{"formula": "α-cristobalite SiO2(101) with 2.4 OSiMe3 and 2.4 OH per nm²", "case": "Cl atom (bonded to Hf; accepting an H bond from O; one of 4 alike) of intact adsorbed HfCl4, coverage 0.61 per nm²", "xc": "HSE06 ΔSCF on r²SCAN+rVV10 geometries", "remark": "not checked against measurements; one of several forms of this termination", "Cl 2p3/2 core-electron binding energy shift (ΔCEBE) relative to Cl bound to Hf in an isolated HfCl₄ molecule [eV]": -2.04}
{"formula": "clean (110) surface of GaAs", "case": "Cl atom (bonded to Ga of the surface) of reacted SiH2Cl2 (split into ClH2Si (on As) and Cl (on Ga)), adsorbed at an areal density of 0.74/nm²", "xc": "r²SCAN ΔSCF on r²SCAN+rVV10 geometries", "remark": "not checked against measurements; other products may be lower", "Cl 2p3/2 core-electron binding energy shift (ΔCEBE) relative to Cl bound to Si in an isolated SiH₂Cl₂ molecule [eV]": -3.56, "initial-state component of the Cl 2p3/2 binding energy shift with respect to Cl bound to Si in gaseous SiH₂Cl₂ [eV]": -1.23, "final-state effect on the Cl 2p3/2 core-electron binding energy shift from Cl bonded to Si in gaseous SiH₂Cl₂ [eV]": -2.33}
{"formula": "clean Al(111)", "case": "Cl atom (bonded to Al, and to Al of the surface; one of 2 alike) of intact adsorbed AlCl3, adsorbed at an areal density of 0.91/nm²", "xc": "r²SCAN ΔSCF on r²SCAN+rVV10 geometries", "remark": "not checked against measurements", "Cl 2p3/2 XPS chemical shift referenced to Cl bonded to Al in the free AlCl₃ molecule after addition of the adsorbate-free surface's work function [eV]": -3.14, "Cl 2p3/2 BE shift, initial-state part (adsorbate-free surface WF added, reference: Cl bonded to Al in gas-phase AlCl₃) [eV]": -0.34, "Cl 2p3/2 core-level shift minus its initial-state part, both relative to Cl bonded to Al in gas-phase AlCl₃ and with the adsorbate-free surface work function added [eV]": -2.80}
{"formula": "clean (110) surface of RuAl", "case": "Cl atom (bonded to Si, and to Ru of the surface) of intact adsorbed SiMe3Cl, adsorbed at an areal density of 1.00/nm²", "xc": "r²SCAN ΔSCF on r²SCAN+rVV10 geometries", "remark": "not checked against measurements; at best metastable, as a reacted form is lower", "core-level Cl 2p3/2 binding-energy shift (relative to Cl bonded to Si in gaseous SiMe3Cl, after adding the adsorbate-free surface's work function) [eV]": -0.66, "initial-state part of the Cl 2p3/2 shift (relative to Cl bonded to Si in gaseous SiMe3Cl, after adding the adsorbate-free surface's work function) [eV]": 1.73, "final-state (screening) part of the Cl 2p3/2 shift (relative to Cl bonded to Si in gaseous SiMe3Cl, after adding the adsorbate-free surface's work function) [eV]": -2.39}
{"formula": "clean (110) surface of NiAl", "case": "Cl atom (bonded to Al and 2 Ni of the surface) of reacted SOCl2 (split into OS (on Al and Ni) and 2 × Cl (on Al and Ni)), adsorbed at an areal density of 1.08/nm²", "xc": "PBEsol ΔSCF on r²SCAN+rVV10 geometries", "remark": "not checked against measurements; other products may be lower", "Cl 2p3/2 XPS chemical shift referenced to Cl bonded to S in the free SOCl₂ molecule after addition of the adsorbate-free surface's work function [eV]": -2.68}
{"formula": "amorphous Si3N4 with 4.3 NH2 and 4.3 NH per nm²", "case": "Cl atom (bonded to Si; Cl-Si 2.04 Å; one of 4 alike) of intact adsorbed Si2Cl6, coverage 0.86 per nm²", "xc": "PBEsol ΔSCF on r²SCAN+rVV10 geometries", "remark": "not checked against measurements; one small patch, and a learned potential made the glass; the surface is metastable, as it has a lower form", "Cl 2p3/2 core-electron binding energy shift (ΔCEBE) relative to Cl bound to Si in an isolated Si₂Cl₆ molecule [eV]": -2.66}
{"formula": "Ru(0001), with a quarter layer of O in hcp hollows (2×2)", "case": "Cl atom (in Cl3Ti; bonded to Ti, and to Ru of the surface; one of 2 alike) of the adsorbed product of the step TiCl4 → TiCl3* + Cl*, coverage 0.99 per nm²", "xc": "r²SCAN ΔSCF on r²SCAN+rVV10 geometries", "remark": "not checked against measurements; the product may have lower forms", "Cl 2p3/2 XPS chemical shift referenced to Cl bonded to Ti in the free TiCl₄ molecule after addition of the adsorbate-free surface's work function [eV]": -2.64, "Cl 2p3/2 BE shift, initial-state part (adsorbate-free surface WF added, reference: Cl bonded to Ti in gas-phase TiCl₄) [eV]": -0.24, "Cl 2p3/2 core-level shift minus its initial-state part, both relative to Cl bonded to Ti in gas-phase TiCl₄ and with the adsorbate-free surface work function added [eV]": -2.40}
{"formula": "clean Cu(111)", "case": "Cl atom (in CCl2; bonded to C, and to Cu of the surface; one of 2 alike) of reacted CCl4 (split into CCl2 (on Cu) and 2 × Cl (on Cu)), adsorbed at an areal density of 1.14/nm²", "xc": "PBEsol ΔSCF on r²SCAN+rVV10 geometries", "remark": "not checked against measurements; other products may be lower", "Cl 2p3/2 XPS chemical shift referenced to Cl bonded to C in the free CCl₄ molecule after addition of the adsorbate-free surface's work function [eV]": -2.23}
{"formula": "Mo(110), with half a layer of O in threefold hollows (2×1)", "case": "Cl atom (in C3H7Cl2Si; bonded to Si; one of 2 alike) of reacted Si(nPr)Cl3 (split into C3H7Cl2Si (on O) and Cl (on Mo)), coverage 0.89 per nm²", "xc": "r²SCAN ΔSCF on r²SCAN+rVV10 geometries", "remark": "not checked against measurements; other products may be lower", "core-level Cl 2p3/2 binding-energy shift (relative to Cl bonded to Si in gaseous Si(nPr)Cl3, after adding the adsorbate-free surface's work function) [eV]": -0.96, "initial-state part of the Cl 2p3/2 shift (relative to Cl bonded to Si in gaseous Si(nPr)Cl3, after adding the adsorbate-free surface's work function) [eV]": 0.63, "final-state (screening) part of the Cl 2p3/2 shift (relative to Cl bonded to Si in gaseous Si(nPr)Cl3, after adding the adsorbate-free surface's work function) [eV]": -1.59}
{"formula": "AlN(0001), with NH2 on three in four of the top Al atoms and NH3 on the rest", "case": "Cl atom (in Cl5Si2; bonded to Si; one of 5 alike) of reacted Si2Cl6 (split into Cl5H2NSi2 (with NH2 from the slab, with no bond to the surface) and Cl (on Al)), coverage 1.00 per nm²", "xc": "r²SCAN ΔSCF on r²SCAN+rVV10 geometries", "remark": "not checked against measurements; the slab has an unscreened polarization field; other products may be lower", "Cl 2p3/2 core-electron binding energy shift (ΔCEBE) relative to Cl bound to Si in an isolated Si₂Cl₆ molecule [eV]": -1.85, "initial-state component of the Cl 2p3/2 binding energy shift with respect to Cl bound to Si in gaseous Si₂Cl₆ [eV]": -1.07, "final-state effect on the Cl 2p3/2 core-electron binding energy shift from Cl bonded to Si in gaseous Si₂Cl₆ [eV]": -0.78}
{"formula": "amorphous Al₂O₃ with a surface fluorine density of 7.2 nm⁻²", "case": "Cl atom (bonded to B, and to Al of the surface; Cl-B 1.88 Å, Cl-surface Al 2.59 Å) of intact adsorbed BCl3, adsorbed at an areal density of 0.90/nm²", "xc": "r²SCAN ΔSCF on r²SCAN+rVV10 geometries", "remark": "not checked against measurements; one small patch, and a learned potential made the glass; the surface is metastable, as it has a lower form; partly dissociated, with a bond stretched by over 18%; at best metastable, as a reacted form is lower; a bond of the surface opens", "Cl 2p3/2 core-electron binding energy shift (ΔCEBE) relative to Cl bound to B in an isolated BCl₃ molecule [eV]": -0.84, "initial-state component of the Cl 2p3/2 binding energy shift with respect to Cl bound to B in gaseous BCl₃ [eV]": 0.12, "final-state effect on the Cl 2p3/2 core-electron binding energy shift from Cl bonded to B in gaseous BCl₃ [eV]": -0.96}
{"formula": "clean W(110)", "case": "Cl atom (in AlCl; bonded to Al) of reacted AlCl3 (split into AlCl (on W) and 2 × Cl (on W)), adsorbed at an areal density of 0.88/nm²", "xc": "RPBE ΔSCF on r²SCAN+rVV10 geometries", "remark": "not checked against measurements; other products may be lower; a charge-transfer final state, so the main line may lie higher", "Cl 2p3/2 XPS chemical shift referenced to Cl bonded to Al in the free AlCl₃ molecule after addition of the adsorbate-free surface's work function [eV]": -2.89}
{"formula": "(100)-oriented Si₀.₅Ge₀.₅ in the 2×1 dimer reconstruction with one chemisorbed H at every dimer atom", "case": "Cl atom (in Cl3Ge; bonded to Ge; one of 3 alike) of reacted GeCl4 (split into Cl3Ge (on Ge) and Cl (on Si)), adsorbed at an areal density of 0.82/nm²", "xc": "HSE06 ΔSCF on r²SCAN+rVV10 geometries", "remark": "not checked against measurements; one random arrangement of the alloy; other products may be lower", "Cl 2p3/2 core-electron binding energy shift (ΔCEBE) relative to Cl bound to Ge in an isolated GeCl₄ molecule [eV]": -2.93}
{"formula": "Si(100)-2×1 surface saturated with H–Si–Si–OH dimers, all oriented the same way within a row", "case": "Cl atom (bonded to Al; one of 3 alike) of intact adsorbed AlCl3, adsorbed at an areal density of 0.85/nm²", "xc": "PBEsol ΔSCF on r²SCAN+rVV10 geometries", "remark": "not checked against measurements", "Cl 2p3/2 core-electron binding energy shift (ΔCEBE) relative to Cl bound to Al in an isolated AlCl₃ molecule [eV]": -2.97}
{"formula": "hydroxylated wurtzite ZnO(0001) with a bridging OH density of 5.6 × 10¹⁴ cm⁻²", "case": "Cl atom (in Cl3Zr; bonded to Zr, and to Zn of the surface; one of 2 alike) of the adsorbed product of the step O-H* + ZrCl4 → O-ZrCl3* + HCl, adsorbed at an areal density of 0.92/nm²", "xc": "r²SCAN ΔSCF on r²SCAN+rVV10 geometries", "remark": "not checked against measurements; the slab has an unscreened polarization field; the product may have lower forms", "Cl 2p3/2 core-electron binding energy shift (ΔCEBE) relative to Cl bound to Zr in an isolated ZrCl₄ molecule [eV]": -4.13, "initial-state component of the Cl 2p3/2 binding energy shift with respect to Cl bound to Zr in gaseous ZrCl₄ [eV]": -2.86, "final-state effect on the Cl 2p3/2 core-electron binding energy shift from Cl bonded to Zr in gaseous ZrCl₄ [eV]": -1.27}
{"formula": "clean C54-TiSi₂(001) slab", "case": "Cl atom (bonded to Si, and to Ti of the surface) of intact adsorbed SiMe3Cl, adsorbed at an areal density of 0.64/nm²", "xc": "r²SCAN ΔSCF on r²SCAN+rVV10 geometries", "remark": "not checked against measurements; the thin slab distorts; the surface is metastable, as it has a lower form; at best metastable, as a reacted form is lower", "core-level Cl 2p3/2 binding-energy shift (relative to Cl bonded to Si in gaseous SiMe3Cl, after adding the adsorbate-free surface's work function) [eV]": -0.77, "initial-state part of the Cl 2p3/2 shift (relative to Cl bonded to Si in gaseous SiMe3Cl, after adding the adsorbate-free surface's work function) [eV]": 1.46, "final-state (screening) part of the Cl 2p3/2 shift (relative to Cl bonded to Si in gaseous SiMe3Cl, after adding the adsorbate-free surface's work function) [eV]": -2.23}
{"formula": "hydroxylated m-ZrO₂(1̄11) at a bridging OH coverage of 4.5 nm⁻²", "case": "Cl atom (in ClMoO2; bonded to Mo) of the adsorbed product of the step O-H* + MoO2Cl2 → O-MoO2Cl* + HCl, adsorbed at an areal density of 0.75/nm²", "xc": "r²SCAN ΔSCF on r²SCAN+rVV10 geometries", "remark": "not checked against measurements; the product may have lower forms", "Cl 2p3/2 core-electron binding energy shift (ΔCEBE) relative to Cl bound to Mo in an isolated MoO₂Cl₂ molecule [eV]": -2.65, "initial-state component of the Cl 2p3/2 binding energy shift with respect to Cl bound to Mo in gaseous MoO₂Cl₂ [eV]": -1.37, "final-state effect on the Cl 2p3/2 core-electron binding energy shift from Cl bonded to Mo in gaseous MoO₂Cl₂ [eV]": -1.28}
{"formula": "Ir(111)-(2×2) with 0.25 ML of O in fcc sites", "case": "Cl atom (bonded to Al; one of 2 alike) of intact adsorbed AlCl3, adsorbed at an areal density of 0.98/nm²", "xc": "RPBE ΔSCF on r²SCAN+rVV10 geometries", "remark": "not checked against measurements", "Cl 2p3/2 XPS chemical shift referenced to Cl bonded to Al in the free AlCl₃ molecule after addition of the adsorbate-free surface's work function [eV]": -2.49}
{"formula": "bare Rh(111)", "case": "Cl atom (in Cl3Hf; bonded to Hf) of the adsorbed product of the step HfCl4 → HfCl3* + Cl*, coverage 1.01 per nm²", "xc": "RPBE ΔSCF on r²SCAN+rVV10 geometries", "remark": "not checked against measurements; the product may have lower forms", "Cl 2p3/2 XPS chemical shift referenced to Cl bonded to Hf in the free HfCl₄ molecule after addition of the adsorbate-free surface's work function [eV]": -2.51}
{"formula": "NiSi(010) (clean surface, Pnma indexing, b = shortest axis)", "case": "Cl atom (bonded to Si of the surface; one of 2 alike) of reacted SOCl2 (split into OS (on Ni and Si) and 2 × Cl (on Si)), adsorbed at an areal density of 0.89/nm²", "xc": "RPBE ΔSCF on r²SCAN+rVV10 geometries", "remark": "not checked against measurements; the thin slab distorts; the surface is metastable, as it has a lower form; other products may be lower", "Cl 2p3/2 XPS chemical shift referenced to Cl bonded to S in the free SOCl₂ molecule after addition of the adsorbate-free surface's work function [eV]": -3.34}
{"formula": "clean amorphous InGaZnO₄", "case": "Cl atom (bonded to B, and to Zn of the surface) of intact adsorbed BCl3, adsorbed at an areal density of 0.86/nm²", "xc": "HSE06 ΔSCF on r²SCAN+rVV10 geometries", "remark": "not checked against measurements; one small patch, and a learned potential made the glass; partly dissociated, with a bond stretched by over 18%; at best metastable, as a reacted form is lower", "Cl 2p3/2 core-electron binding energy shift (ΔCEBE) relative to Cl bound to B in an isolated BCl₃ molecule [eV]": -1.69}
{"formula": "amorphous HfO₂ with 6.7 OH groups/nm²", "case": "Cl atom (bonded to Si, and to Hf of the surface) of intact adsorbed SiCl4, adsorbed at an areal density of 0.84/nm²", "xc": "r²SCAN ΔSCF on r²SCAN+rVV10 geometries", "remark": "not checked against measurements; one small patch, and a learned potential made the glass; at best metastable, as a reacted form is lower", "Cl 2p3/2 core-electron binding energy shift (ΔCEBE) relative to Cl bound to Si in an isolated SiCl₄ molecule [eV]": -3.61, "initial-state component of the Cl 2p3/2 binding energy shift with respect to Cl bound to Si in gaseous SiCl₄ [eV]": -2.10, "final-state effect on the Cl 2p3/2 core-electron binding energy shift from Cl bonded to Si in gaseous SiCl₄ [eV]": -1.51}
{"formula": "clean (100) surface of TiN", "case": "Cl atom (bonded to Ta, and to Ti of the surface; one of 4 alike) of intact adsorbed TaCl5, adsorbed at an areal density of 0.86/nm²", "xc": "r²SCAN ΔSCF on r²SCAN+rVV10 geometries", "remark": "not checked against measurements", "Cl 2p3/2 binding energy shift relative to Cl bonded to Ta in gas-phase TaCl₅ (2.32 Å from its heavy neighbor), with the adsorbate-free surface's work function added [eV]": -3.53, "initial-state part of the Cl 2p3/2 shift (relative to Cl bonded to Ta in gaseous TaCl5, 2.32 Å from its heavy neighbour, after adding the adsorbate-free surface's work function) [eV]": -1.42, "final-state (screening) part of the Cl 2p3/2 shift (relative to Cl bonded to Ta in gaseous TaCl5, 2.32 Å from its heavy neighbour, after adding the adsorbate-free surface's work function) [eV]": -2.11}
{"formula": "clean Co(0001)", "case": "Cl atom (bonded to 3 Co of the surface) of reacted MoO2Cl2 (split into ClMoO2 (on Co) and Cl (on Co)), adsorbed at an areal density of 1.19/nm²", "xc": "r²SCAN ΔSCF on r²SCAN+rVV10 geometries", "remark": "not checked against measurements; other products may be lower", "Cl 2p3/2 XPS chemical shift referenced to Cl bonded to Mo in the free MoO₂Cl₂ molecule after addition of the adsorbate-free surface's work function [eV]": -2.96, "Cl 2p3/2 BE shift, initial-state part (adsorbate-free surface WF added, reference: Cl bonded to Mo in gas-phase MoO₂Cl₂) [eV]": -0.10, "Cl 2p3/2 core-level shift minus its initial-state part, both relative to Cl bonded to Mo in gas-phase MoO₂Cl₂ and with the adsorbate-free surface work function added [eV]": -2.86}